Compound, Space group, System, Functional, Remark, Result, experiment
calcium pyroniobate, "C2/m, No. 12", -2% equibiaxial strain in (001), GGA-PBEsol, doubtful, electron effective mass m* 2.91 mₑ, -
germanium diselenide, "I-42d, No. 122", -1% equibiaxial strain in (110), LDA, doubtful: it relaxed to a cell whose proportions differ from the given one's by over 8%, computed minimum direct energy gap 1.586 eV, unstrained GeSe2 (P21/c): band gap 2.5 eV (crystalline)
Ag2Tl, "Cmcm, No. 63", -, LDA (VWN), -, D(E) averaged from about 0.2 eV below to about 0.2 eV above EF 0.275 states/eV per atom, -
Fe5Al3, Im-3m, -, LDA, -, mean atomic volume 10.8 Å^3/atom, -
CaPdSb, "P6_3/mmc, No. 194", lattice parameters set to SrPdSb values, r²SCAN, -, D(E) averaged from about 0.2 eV below to about 0.2 eV above EF 0.782 states/eV per atom, -
Ba2In2OP2, "I4/mmm, No. 139", -, r²SCAN, -, mean atomic volume 25.3 Å^3/atom, -
Cs2HI, P4/mbm, +0.5% biaxial strain in the (001) plane, HSE06@PBE, -, computed band-gap energy 3.82 eV, -
HfTaNbWC4, Cm, -1.5% uniaxial strain along [001], r²SCAN, -, mean atomic volume 11.1 Å^3/atom, -
cesium uranate, "I4/mmm, No. 139", +1.5% equibiaxial strain in (001), r²SCAN, -, "ΔE vs. the undeformed cell 4.215 meV atom⁻¹; average in-plane normal stress (+ tensile, − compressive) 2.099 GPa", -
Pt2Se6Zr, "C2/m, No. 12", -1.2% equibiaxial strain in (001), HSE06+D3, -, computed minimum direct energy gap 1.197 eV; direction-averaged hole mass mh (harmonic mean) 0.461 mₑ, -
germanium tetrafluoride, "I-43m, No. 217", external pressure of 3 GPa, LDA, -, threshold energy for strong absorption (10 per micrometer) 5.314 eV; R at 589 nm 4.856 %; n(589 nm) 1.565; k at 589 nm 0.000; n(193 nm) 1.712; k at 193 nm 0.328, -
Cs4O5W, "I4, No. 79", -, GGA-PBEsol, -, ΔEf -1.95 eV per atom, -